Simulation summary

Calculations on a regular Si-N bond near the nitrided SiO2/4H-SiC interface on the polar faces (1.2 Å into the 4H-SiC from interface 2, the C face, (000-1), of 4H-SiC against nitrided SiO2, total charge 0, reaction: among the atoms of Si-N + H2O, a step that breaks O-H and forms N-H and Si-O) with HSE06 hybrid DFT (remark: one path at one site in one model; a more direct path may be much lower; not checked against measurements) yield an activation barrier in the forward direction of 0.46 eV and a reverse barrier of 0.37 eV.